First-principles data

r2SCAN predicts that Pd15PtSn4 in P4/mmm has a B0 of 174 GPa.
HSE06 gives GeO6Ti2 in Ibam an average volume per atom of 19.7 Å^3/atom.
r2SCAN predicts that AgPdTb2(103) surface in P4/mmm has a surface energy per unit area of 1.10 J/m2.
r²SCAN+rVV10 predicts that the (11-20) surface of Bi3InS6 in R3m has a surface energy per unit area of 0.61 J/m2.
r2SCAN gives HfS in Fm-3m (spin-restricted) an average volume per atom of 17.1 Å^3/atom.
r2SCAN gives Cs3O3Pr(11-1) surface in C2/m a surface energy per unit area of 0.23 J/m2.
r²SCAN, against HSE06's band edges gives O vacancy in Ge2SiO6 in Ibam an EC − ED of the O vacancy of 4.37 eV and an energy separation between the deepest defect level and the nearest band edge of 1.53 eV.
r²SCAN, against HSE06's band edges gives Ga on Ge's site in Ag2GeO3 in P212121 an acceptor ionization energy of 0.59 eV and an energy separation between the deepest defect level and the nearest band edge of 0.59 eV.